Computed values

Compound  Space group  System  Functional  Remark  Result
TiBr4  Pa-3  -  RPBE//rev-vdW-DF2  not checked against measurements  ΔHf (from solid Ti and Br₂ gas) -1.25 eV per atom
clean Ru(0001)  -  reaction CH3O3S* → CH3O2S* + O* at a full inhibitor layer of methanesulfonic acid (bound by MeSO3H → CH3SO3* + ½ H2; 5.7 per nm²), 1.57 nm² supercell  transition-state theory on optB88-vdW//r2SCAN+rVV10  r2SCAN+rVV10 missed its lab check on layers' densities and losses; with estimated vibrations  log10[k₊ (s⁻¹)] for the forward reaction at 250 °C 1.6